Computed values

- gallium selenide, Pb atom occupying a Ga lattice site in a sheet, under +2% of biaxial strain in its plane, 1 in 18: GGA-PBE calculated max. energy gap near EF 1.081 eV, calculated E_LUMO − E_HOMO 0.000 eV
- orthorhombic MoSi6W2 (space group C222), (001) surface plane, 19.7 Å film: DFT-LDA surface energy γ 2.32 J m⁻²